Calculated properties

With r²SCAN, we obtain for a Zn atom (bonded to 4 O; 2.44 Å from the defect) at interstitial H (charge +1; as a hydroxyl; nearest metals Zn at 2.3 Å, Zn at 2.4 Å, Zn at 2.4 Å, Ga at 2.6 Å and Zn at 3.1 Å) in amorphous Ga-Zn oxide (Ga:Zn = 1:5) (remark: not checked against measurements; a learned potential made the glass; includes a lasting rearrangement of the glass; without the cell's charged background, about 0.2 eV higher per unit of positive charge; with the core hole its sign may differ) an initial-state Zn 1s binding-energy shift (relative to its element's mean in the defect-free film) of -0.10 eV and an initial-state Zn 1s binding-energy shift (relative to the same atom without the defect) of 0.32 eV.
With r²SCAN, we obtain for a Ga atom (bonded to 5 O at 1.86 to 2.04 Å) (the lower in coupling of 2 such) in amorphous 1:4:1 indium-gallium-zinc oxide (undefected host, quenched structure no. 4) (remark: such values missed their lab check; a learned potential made the glass) a quadrupole coupling C_Q of ⁷¹Ga of -20.2 MHz and a field-gradient asymmetry η of 0.15.
With HSE, we obtain for the Mn-Ca pair (Mn_Ga–Ca_Ga) in GaN (charge -1, spin 2, about Cs symmetry, nucleus: Ga with 4 N at 1.91 to 1.97 Å, 3.22 Å from the atom with the most spin, mean of 2 alike) (remark: the isotropic part lacks core polarization) an isotropic ⁶⁹Ga hyperfine coupling a of 24.6 MHz and an axial ⁶⁹Ga hyperfine coupling b (A∥ = a + 2b) of 1.58 MHz.
With G0W0@ωB97X-D3(BJ)//ωB97X-D3(BJ), we obtain for gaseous IrFCl3 (name: trichlorofluoroiridium) (remark: not checked against measurements) a binding energy of occupied level 13 (counted from the highest, with levels of like energy grouped) of 13.2 eV, a binding energy of occupied level 14 (counted from the highest, with levels of like energy grouped) of 13.9 eV, a binding energy of occupied level 15 (counted from the highest, with levels of like energy grouped) of 14.2 eV, a binding energy of occupied level 16 (counted from the highest, with levels of like energy grouped) of 14.2 eV, a binding energy of occupied level 17 (counted from the highest, with levels of like energy grouped) of 14.4 eV and a binding energy of occupied level 18 (counted from the highest, with levels of like energy grouped) of 14.8 eV.
Calculations on the gas-phase oxidative addition IrH(CO)3 + HI → IrH2I(CO)3 with transition-state theory with Eckart tunneling on PBE0-D3(BJ)//ωB97X-D3(BJ) (remark: the same calculation in ωB97M-V missed its lab check on rates; overstated, as the saddle lies below the reactants; may be far slower at low pressure) yield a log10 of the rate constant in cm³ molecule⁻¹ s⁻¹ (100 °C, high-pressure limit) of -9.7, a log10 of the rate constant in cm³ molecule⁻¹ s⁻¹ (200 °C, high-pressure limit) of -10.1, a log10 of the rate constant in cm³ molecule⁻¹ s⁻¹ (300 °C, high-pressure limit) of -10.5 and a log10 of the rate constant in cm³ molecule⁻¹ s⁻¹ (400 °C, high-pressure limit) of -10.9.
Calculations on Co substituting for Ga (Co_Ga) in AlGa3P4 (P-43m) (ordered alloy) with r²SCAN yield a unpaired electrons (charge +1) of 1, a unpaired electrons (charge -1) of 3, a unpaired electrons (charge -2) of 2, a local moment on the Co atom (charge +1, in its PAW sphere) of 0.92 μB, a local moment on the Co atom (charge -1, in its PAW sphere) of 2.17 μB and a local moment on the Co atom (charge -2, in its PAW sphere) of 1.70 μB.
Calculations on (001)-oriented polar orthorhombic ZrO2 (space group Pca2_1) between short-circuited nitrogen-terminated ZrN(111) electrodes (8 cation planes thick, rock-salt ZrN strained to fit the film, single domain, polarization counted from cubic fluorite) with LDA on r2SCAN+rVV10 geometries (remark: not checked against measurements; the electrode is strained by up to 6.2%; an electrode reconstructed; an interface reacted) yield an out-of-plane electric field in the film (negative if it opposes the polarization) of -3.2 MV/cm.
Calculations on the homogeneous gas-phase protolytic reaction between AlCl3 and PH3 producing Al(PH2)Cl2 and HCl with ωB97M-V//ωB97X-D3(BJ) yield a Eckart tunneling factor at the highest transition state (100 °C) of 1, a Eckart tunneling factor at the highest transition state (200 °C) of 1, a Eckart tunneling factor at the highest transition state (300 °C) of 1 and a Eckart tunneling factor at the highest transition state (400 °C) of 1.
Calculations on an O atom (neighbours Ga at 1.86 Å (which has 4 O), In at 2.11 Å (5 O), In at 2.11 Å (5 O); 2.7 Å from the defect) at an O vacancy holding two H (charge 0; as two H on metals; the missing O was bonded to 2 In, 1 Ga and 1 Zn; nearest metals In at 2.0 Å, Ga at 2.3 Å, Zn at 2.6 Å, In at 2.6 Å and Zn at 3.5 Å) in amorphous InGaZnO4 of low density (4.75 g/cm³) with r2SCAN ΔSCF (remark: not checked against measurements; a learned potential made the glass; includes a lasting rearrangement of the glass) yield a core-level O 1s binding-energy shift (relative to its element's mean in the defect-free film) of 0.14 eV.
With r2SCAN+rVV10, we obtain for the band of the skeletal bend at CH bonded to two C and three Mo (mixed with the symmetric Mo-C stretch of CH bonded to two C and three Mo; the 4th highest in wavenumber of 5 such; one mode per cell) at the reacting site after the step Pt(MeCp)Me3 → Pt(MeCp)Me2* + Me* on Mo(110) (clean) (cell area 1.1 nm²) (remark: not checked against measurements; other bonds also changed, which the equation doesn't show; the product may have lower forms) an infrared intensity (per cell, field normal to the surface) of 0.2 km/mol.
Calculations on the vacancy-Zr pair (V_N–Zr_Al) in AlN (charge -1, spin 1/2, about Cs symmetry, nucleus: N with 4 Al at 1.87 to 1.95 Å, 3.52 Å from the atom with the most spin, mean of 2 alike) with HSE yield an isotropic ¹⁴N hyperfine coupling a of 24.1 MHz, an axial ¹⁴N hyperfine coupling b (A∥ = a + 2b) of 2.45 MHz, a net spin on the atom (in its Voronoi cell) of 0.059 electrons, a net s spin on the atom (in its PAW sphere) of 0.008 electrons and a net p spin on the atom (in its PAW sphere) of 0.032 electrons.
With optB88-vdW//rev-vdW-DF2, we obtain for the reaction SiI2OCH3* → CH3O* + SiI2* on Si-terminated ZrSi2(021) (axes c < a < b) (remark: the same calculation in rev-vdW-DF2 missed its lab check; a lower path, on which other bonds change too, may exist) an activation barrier from the adsorbed reactant of 0.98 eV.
With r2SCAN on r2SCAN+rVV10 geometries, we obtain for an F atom (bonded to Xe, and to Ti of the surface) of intact adsorbed XeF2 on clean anatase TiO2(101) (adsorbed at an areal density of 0.86/nm²) (remark: at best metastable, as a reacted form is lower) a Bader charge of F (ground state) of -0.65 e.
Calculations on the vacancy-Ta pair (V_Hf–Ta_Hf) in ZrHfO4 (Pc) (chemically ordered alloy, most stable configuration at every charge state) with r²SCAN (remark: not checked against measurements) yield a lowest principal value of the elastic dipole (positive if it expands the crystal) (charge -3, Fermi level at the valence band top) of 0.6 eV, a middle principal value of the elastic dipole (positive if it expands the crystal) (charge -3, Fermi level at the valence band top) of 8.1 eV and a highest principal value of the elastic dipole (positive if it expands the crystal) (charge -3, Fermi level at the valence band top) of 10.4 eV.
With DD-PBE0 + transition-state theory with r2SCAN prefactors, we obtain for H_i in a-In-W-O (In:W = 14:1) (N = 156 atoms, sample 5) (remark: a learned potential made the glass; the activation energy is too high, to judge by measurements on In-Ga-Zn oxides) an activation energy of the defect's diffusivity (charge +1, 100 to 400 °C) of 1.40 eV and a log10 of the diffusivity's Arrhenius prefactor in cm²/s (charge +1, 100 to 400 °C) of -0.9.
With DD-r2SCAN, we obtain for Os substituting for Ga (Os_Ga) in GaAs (net magnetization 0 μB (q = +1), 1 μB (q = 0)) (remark: such values missed their lab check) an emission width at 0 K (electron capture at charge +1) of 0.11 eV and an emission width at 0 K (hole capture at charge 0) of 0.11 eV.
With r²SCAN, we obtain for an O atom (bonded to 2 In and 1 Ga; 3.50 Å from the defect) at an O vacancy with one H 3.6 Å away (charge -1; as H on metal; the missing O was bonded to 3 In and 1 Ga; the metals nearest to the vacant site are Ga at 1.3 Å, In at 1.7 Å, In at 2.6 Å, In at 2.6 Å and In at 3.7 Å) in amorphous In-Ga-O with In:Ga = 3:1 (remark: such values missed their lab check; a learned potential made the glass; metals trap two of the electrons, and in HSE06 such forms are almost never as stable as charge +1) a quadrupole coupling C_Q of ¹⁷O of 5.59 MHz and a field-gradient asymmetry η of 0.37.
Calculations on O_i near the SiO2/Al0.25Ga0.75N interface, both polar faces of Al0.25Ga0.75N (5.1 Å into the Al0.25Ga0.75N from interface 2, the N face, (000-1), of Al0.25Ga0.75N against SiO2, bonded to 2 Al + 2 Ga at charge +2, bonded to 3 Al at charge -2) with HSE (remark: one site in one model; a metastable level; this method missed its lab check; includes rebonding) yield a vertical level above valence band of Al0.25Ga0.75N (charge -1 to 0) of 0.54 eV, a relaxation energy after the vertical transition (charge -1 to 0) of 2.72 eV and a mass-weighted displacement ΔQ between the charge states (0/-1) of 14.7 amu^½ Å.
With HSE, we obtain for F interstitial in 10:1:1 (In:Ga:Zn) amorphous In-Ga-Zn oxide (mean over 3 sites with 3 In around the defect's anion) (remark: a learned potential made the glass; not checked against measurements; a lower hop is often missed; one hop doesn't show how mobile it is; the sites that gave a value needn't be typical) a lowest single-hop barrier (charge -1, F moves to another place) of 1.42 eV.
With r2SCAN with a full core hole, we obtain for the mean spectrum of 8 random O atoms in amorphous 4:1:1 indium-gallium-zinc oxide (quenched sample no. 7, free of defects, convolved with a 1 eV broadening function, energies calibrated on the observed peak of ZnO) (remark: not checked against measurements; a learned potential made the glass) a peak cross-section of the O K-edge absorption (1st of 2 peaks) of 0.91 Mb and a peak cross-section of the O K-edge absorption (2nd of 2 peaks) of 0.74 Mb.
With r2SCAN+rVV10//rev-vdW-DF2, we obtain for CH3CH(CH3)CH3* → CH3CH(CH2)CH3* + H* on Al/Ru-terminated RuAl(110) (remark: not checked against measurements; the slab's lower magnetic state isn't used) a reaction energy (each species adsorbed separately) of -0.40 eV.
With HSE, we obtain for Ag on Al's site in alpha-Al2O3 (R-3c) (charge 0, spin 1, about C3 symmetry, nucleus: Al with 6 O at 1.85 to 1.97 Å, 2.84 Å from the atom with the most spin, mean of 3 alike) (remark: the isotropic part lacks core polarization) a principal ²⁷Al hyperfine value (smallest in size) of -3.54 MHz, a principal ²⁷Al hyperfine value (middle in size) of -4.74 MHz and a principal ²⁷Al hyperfine value (largest in size) of -5.13 MHz.
Calculations on the reaction Ga-O + HCl → Ga-Cl + H-O of one molecule with one Ga-O bond in amorphous Ga2O3 (mean over 3 typical bonds) with r2SCAN+rVV10 (remark: this method missed its lab check on reaction energies; a learned potential made the glass; the search is unsure in glasses with a metal; at some sites the attacked bond doesn't fully break; at some sites it includes a lasting rearrangement of the glass) yield a reaction energy (from the free gas and the empty glass, negative if favourable) of 0.58 eV.
Calculations on the vacancy-Si pair (V_O–Si_Zn) in ZnO (net magnetization 1 μB (q = +3), 0 μB (q = +2)) with HSE (remark: one charge is never the lowest (negative U); the pair isn't bound at some charges) yield a mass-weighted displacement ΔQ between the charge states (+3/+2) of 4.64 amu^½ Å and a largest displacement of an atom between the charge states (+3/+2) of 0.31 Å.